Calculations on the (110) surface of MgZnTe2 in I-42d (ending in Te over MgZn, from the bulk band edges) with r2SCAN+rVV10 yield an ionisation energy of 5.75 eV.
Calculations on the (101) surface of CuRuF7 in Imma (ending in F over Cu, from the bulk band edges) with r2SCAN yield an ionisation energy of 8.77 eV.
With HSE06, we obtain for the (103) surface of Ba4Bi2O in I4mm (ending in Bi over 2 Ba, from the bulk band edges) an ionisation energy of 4.32 eV.
Calculations on InSbS₃(001) in Pnma (S-terminated, with Sb beneath, from the bulk band edges) with r2SCAN+rVV10 yield an ionisation energy of 6.23 eV.